r²SCAN run on Zr3Pd4Ge2Si2 (space group C2/m), neutral Zr vacancy (6-fold site), 33-atom cell finished: density of states within about 0.4 eV of the Fermi level = 0.344 states/eV per atom
vdW-DF3-opt2 run on OsSi (space group Pm-3m), neutral Si vacancy, 32-atom cell, Si-rich (remark: doubtful) finished: formation energy = 1.7 eV